{"formula": "TiTaSi2", "sg": "Pm", "case": "at 5 GPa", "xc": "PBEsol", "density of states within about 0.4 eV of the Fermi level [states/eV per atom]": 0.529}
{"formula": "GaScO3", "sg": "R-3", "case": "+1.5% uniaxial strain along [11-20]", "xc": "PBEsol", "calculated band gap [eV]": 4.2}
{"formula": "AgCuAl", "sg": "Imm2, orthorhombic", "case": "+2% uniaxial strain parallel to [001]", "xc": "PBEsol", "calculated band gap [eV]": 0.0}
{"formula": "ordered SrZr0.5Ti0.5O3", "sg": "I4/m, tetragonal", "xc": "PBE", "volume [Å³ per atom]": 13}
{"formula": "LaYAlGaO6", "sg": "R3, rhombohedral", "xc": "PBE0@PBE", "calculated band gap [eV]": 7.0}
{"formula": "NbSnSe4", "case": "sheet", "xc": "PBE", "work function [eV]": 5.5}
{"formula": "Si4C3Ge", "sg": "Cm, monoclinic", "case": "+2% [001] uniaxial strain, lateral dimensions fixed", "xc": "PBEsol", "calculated band gap [eV]": 0.0}
{"formula": "ordered Ba0.5Sr0.5HfO3", "sg": "P4/mmm, tetragonal", "case": "(100) in-plane biaxial strain of +2%", "xc": "PBE", "calculated smallest direct gap [eV]": 3.897}
{"formula": "KSbHf2O6", "sg": "I-42m, tetragonal", "xc": "MACE-MPA-0 (machine-learned potential)", "remark": "without LO-TO splitting", "top optical phonon [cm⁻¹]": 749}
{"formula": "iron telluride (FeTe)", "sg": "Cmme, orthorhombic", "case": "(001) in-plane biaxial strain of +2.4%", "xc": "LDA", "calculated band gap [eV]": 0.0}
{"formula": "zeta-niobium pentoxide", "case": "-1.6% uniaxial strain parallel to [010]", "xc": "r2SCAN", "calculated band gap [eV]": 3.0, "lab value": "unstrained Nb2O5 (amorphous): band gap = 3.4 eV"}
{"formula": "B2NAs", "sg": "P3m1, trigonal", "case": "at 2 GPa", "xc": "LDA", "density of states within about 0.4 eV of the Fermi level [states/eV per atom]": 0.167}
{"formula": "Li2Bi", "sg": "Fd-3m", "xc": "PBE", "energy of formation [eV per atom]": -0.2}
{"formula": "ZrVTe8", "sg": "P422, tetragonal", "xc": "PET-OMat-S (machine-learned potential)", "volume [Å³ per atom]": 31}
{"formula": "Ti3SiO8", "sg": "C2/m, monoclinic", "xc": "PBEsol", "density [g/cm³]": 4.273, "mean distance to the nearest neighbour [Å]": 1.851, "lattice constant a [Å]": 8.937, "lattice constant b [Å]": 5.782, "lattice constant c [Å]": 4.507, "β of the conventional cell [°]": 90.15}
{"formula": "MoCoSi", "sg": "F-43m, cubic", "xc": "revPBE", "density of states within about 0.2 eV of the Fermi level [states/eV per atom]": 1.244, "mean Fermi velocity [10⁵ m/s]": 1.912, "spin polarisation near the Fermi level [%]": 46.83, "largest spin moment on one atom [μB]": 0.326}